DFT-PBEsol run on Q³ α-cristobalite SiO2(101) surface (4.9 SiOH nm⁻²), band of the Si-O stretch of OH bonded to Si (2 modes per cell) at the reacting site before the step Hf-O-H* + SiH(NMe2)3 → Hf-O-SiH(NMe2)2* + HNMe2 (earlier: HfCl4 binds at O-H and loses Cl as HCl, then H2O replaces the grafted group's Cl with OH, releasing HCl (three times)), 1.6 nm² surface cell (remark: not checked against measurements) finished: infrared intensity (per cell, field normal to the surface) = 67 km/mol
PBEsol on HSE06 geometries run on hexagonal GaN, Li_{i}-Mn_{Ga}, charge +1, spin 2, about C1 symmetry, nucleus: Ga with 4 N at 1.93 to 1.99 Å, 3.06 Å from the atom with the most spin (remark: the isotropic part lacks core polarization) finished: isotropic ⁶⁹Ga hyperfine coupling a = 18.3 MHz, axial ⁶⁹Ga hyperfine coupling b (A∥ = a + 2b) = 1.25 MHz
rev-vdW-DF2//r²SCAN+rVV10 run on α-Al2O3(0001) after chlorination, with 5.1 terminal Cl/nm² and 5.1 bridging OH/nm², reaction O-H* + BCl3 → O-BCl2* + HCl (first ligand exchange), cell area 1.37 nm² (remark: not checked against measurements; other bonds change too) finished: reaction energy (from the separated reactants to the separated products) = 0.90 eV, reaction energy (from the separated reactants to the adsorbed products, before desorption) = 0.76 eV, desorption energy of the gaseous product = 0.14 eV
PBEsol ΔSCF on r²SCAN+rVV10 geometries run on bare (110)-oriented tantalum surface, surface Ta atom (bonded to 10 Ta, and to Si of the adsorbate; level with the adsorbate-free surface's top heavy atom) beside the adsorbed product of the step SiH4 → SiH3* + H*, 0.81 nm⁻² coverage (remark: its lab check passed, but had no case like this; the product may have lower forms) finished: core-level Ta 4f7/2 binding energy (from the Fermi level, calibrated to one measured line) = 21.79 eV, core-level Ta 4f7/2 binding-energy shift (relative to the substrate's own line) = 0.23 eV
DFT-r2SCAN run on TaN [P-6m2, No. 187], P_{i}, lowest-energy site, kick-out configuration with P on the N site, P coordinated by 1 N and 6 Ta, host N displaced from lattice sites, P from PH3 releasing H2 (remark: not checked against measurements; the small cell strains the interstitial, raising its energy) finished: solution energy (without zero-point energy) = 7.28 eV, solution energy (with zero-point energy) = 7.13 eV
r²SCAN on HSE06 geometries run on w-AlN, Zn_{Al}-Y_{Al}, charge 0, spin 1/2, about Cs symmetry, nucleus: Zn with 4 N at 1.97 to 2.07 Å, part of the defect, 2.07 Å from the atom with the most spin (remark: the isotropic part lacks core polarization) finished: isotropic ⁶⁷Zn hyperfine coupling a = -31.2 MHz, axial ⁶⁷Zn hyperfine coupling b (A∥ = a + 2b) = 4.90 MHz
DFT-r2SCAN run on VSi2 [P6222], C40 structure, in tension along [10-10], other stresses relaxed finished: transverse strain (perpendicular to the load and to [-12-10], at 1% tensile strain) = -0.2 %, transverse strain (perpendicular to the load and to [-12-10], at 2.5% tensile strain) = -0.4 %, transverse strain (perpendicular to the load and to [-12-10], at 5% tensile strain) = -0.7 %, transverse strain (perpendicular to the load and to [-12-10], at 7.5% tensile strain) = -1.1 %, transverse strain (perpendicular to the load and to [-12-10], at 10% tensile strain) = -1.4 %, transverse strain (perpendicular to the load and to [-12-10], at 12.5% tensile strain) = -1.8 %
ωB97M-V/SMD//B3LYP-D4 run on F⁻-assisted Ge–Si bond oxidation by H2O2 in water for the GeH3-SiH3 cluster model of SiGe, stepwise oxidation mechanism, with 3 additional explicit waters, etchant as a preformed complex at 1 M (remark: this method missed its lab check) finished: Gibbs energy of the reactant complex relative to the separated reactants (25 °C) = 24.5 kJ/mol, Gibbs energy of the first transition state relative to the separated reactants (Si-F forms, 25 °C) = 48.6 kJ/mol, Gibbs energy of the first intermediate relative to the separated reactants (with the bond whole, 25 °C) = 40.6 kJ/mol, Gibbs energy of the second intermediate relative to the separated reactants (with the bond broken and nothing in its place, 25 °C) = 50.9 kJ/mol, Gibbs energy of the third intermediate relative to the separated reactants (with the bond broken and nothing in its place, 25 °C) = 48.3 kJ/mol, Gibbs energy of the fourth transition state relative to the separated reactants (Ge-O forms and O-O breaks, 25 °C) = 96.5 kJ/mol
DFT-HSE06 run on Ga vacancy near the interface between Al2SiO5 and GaN(0001), 6.1 Å into GaN from interface 1, Ga-face GaN (0001) / Al2SiO5, 4-fold N coordination (remark: one site in one model; the defect moves or rebonds away from this site; this method missed its lab check) finished: isotropic N-14 hyperfine coupling of the atom with the most spin (charge state +2) = 54.7 MHz
r²SCAN+rVV10//rev-vdW-DF2 run on SiH3 on silicon-terminated CoSi2(111) with a pre-existing 1,4-diisopropyl-1,4-diazabutadiene (iPr-DAD) coverage of 0.7 per nm², 1.49 nm² cell, iPr-dad: 1,4-diisopropyl-1,4-diazabutadiene (remark: the same calculation in rev-vdW-DF2 missed its lab check on clean surfaces) finished: formation energy (against SiH4(g) and H2(g)) = -1.14 eV
r²SCAN+rVV10 run on Ta(NMe2)5 adsorbed on bare GaAs(110), coverage 0.74 × 10¹⁴ cm⁻², molecular state (remark: this method missed its lab check) finished: adsorption energy (negative if bound) = -1.37 eV
DFT-r2SCAN run on amorphous indium gallium oxide with an atomic In:Ga ratio of 1:2, O atom (bonded to 2 In and 2 Ga; 3.02 Å from the defect) at an O vacancy holding one H (charge +1; as H on metal; the missing O was bonded to 1 In and 2 Ga; nearest metals Ga at 1.7 Å, In at 2.0 Å, Ga at 2.6 Å, Ga at 3.3 Å and In at 3.4 Å) (remark: not checked against measurements; a learned potential made the glass; without the cell's charged background, about 0.2 eV higher per unit of positive charge; with the core hole its sign may differ) finished: initial-state O 1s binding-energy shift (relative to its element's mean in the defect-free film) = 0.01 eV, initial-state O 1s binding-energy shift (relative to the same atom without the defect) = 0.18 eV